Calculated properties

RbCl [Pm-3m], (110) surface, 11.0 Å film by PBEsol+D3 => surface energy 0.39 J/m²
(110)-oriented Fe3Co2Pt surface [P4/mmm, #123], 7.8 Å thick by DFT (PBE) => surface energy 2.22 J/m²
(10-10)-oriented titanium monosulfide surface [P6_3/mmc, #194], 5.6 Å thick by DFT (r2SCAN) => surface energy 0.95 J/m²
ilmenite-type LiNbO3 [R-3], (11-20) surface, 10.4 Å film by DFT (PBE) (remark: doubtful: it includes the strain energy of another functional's geometry) => surface energy 0.80 J/m²
(010)-oriented Ga2AlAs2Sb surface [Imm2, #44], 4.1 Å thick by DFT (PBEsol) => surface energy 0.54 J/m²
(11-20)-oriented Co2PBr surface [P-6m2, #187], 6.5 Å thick by DFT (PBE) => surface energy 0.53 J/m²
(10-10)-oriented wurtzite indium phosphide surface [P6_3mc, #186], 14.6 Å thick by DFT (LDA) => surface energy 0.71 J/m² [measured: InP (F-43m): surface energy = 0.86 J/m² ((110) face, fracture surface energy)]
(111)-oriented fluorite-type cobalt disilicide surface, 12.3 Å thick by optB88-vdW (remark: doubtful: it includes the strain energy of another functional's geometry) => surface energy 1.60 J/m²